compound; symmetry; system; theory; remark; γ_surf [J/m²]
Mg-Sc compound Mg5Sc4; I4/mmm, No. 139; (101)-oriented surface, 8.4 Å film; DFT-HSE06; doubtful: it includes the strain energy of another functional's geometry; 1.2